DFT results

gas-phase dissociative ionization e⁻ + ScCp3 → ScCp2⁺ + Cp + 2 e⁻ | r²SCAN-D4//ωB97X-D3(BJ) (remark: not checked against measurements) | thermochemical threshold energy at 0 K 8.11 eV
the gas-phase dissociative ionization e⁻ + PH2(NMe2) → PH2 + NMe2⁺ + 2 e⁻ | r²SCAN-D4//ωB97X-D3(BJ) (remark: not checked against measurements; a ground state's spin is unsure; the ion is taken intact, though it has a lower isomer) | thermochemical threshold energy at 0 K 11.08 eV
the gas-phase dissociative electron attachment e⁻ + SiHMe2Cl → SiHMe2⁻ + Cl | ωB97M-V//ωB97X-D3(BJ) (remark: not checked against measurements) | thermochemical threshold energy at 0 K 4.03 eV
gas-phase dissociative ionization e⁻ + MoO2EtCl → MoO2Cl⁺ + C2H5 + 2 e⁻ | PBE0-D3(BJ)//ωB97X-D3(BJ) (remark: not checked against measurements) | thermochemical threshold energy at 0 K 12.16 eV
process YCl₂(NCO)(g) + e⁻ → YCl(NCO)(g) + Cl⁺(g) + 2e⁻ | B2GP-PLYP-D3(BJ)//ωB97X-D3(BJ) (remark: not checked against measurements) | thermochemical threshold energy at 0 K 18.13 eV
gas-phase dissociative ionization e⁻ + TeH(NEtMe) → TeH⁺ + NEtMe + 2 e⁻ | ωB97M-V//ωB97X-D3(BJ) (remark: not checked against measurements) | thermochemical threshold energy at 0 K 10.66 eV
gas-phase ion-pair formation e⁻ + Si(NEtMe)(OMe)2 → Si(OMe)2⁺ + NEtMe⁻ + e⁻ | B2GP-PLYP-D3(BJ)//ωB97X-D3(BJ) (remark: not checked against measurements) | thermochemical threshold energy at 0 K 9.80 eV
Pt(CO)₂⁻ + CO channel of dissociative attachment to Pt(CO)₃ in the gas phase | B2GP-PLYP-D3(BJ)//ωB97X-D3(BJ) (remark: not checked against measurements) | thermochemical threshold energy at 0 K 0.11 eV